Computed values

monoclinic hafnium dioxide, point defect Ir_Hf, total magnetic moment 1 μB for q = -4 and 0 μB for q = -5, metastable configuration at q = -5 | r2SCAN (remark: one charge is never the lowest (negative U); an unsure charge correction; such barriers missed their lab check, and real ones can be far lower) | classical capture barrier from the configuration-coordinate curves (electron capture at charge -4) 0.24 eV | Marcus capture barrier (electron capture at charge -4) 0.22 eV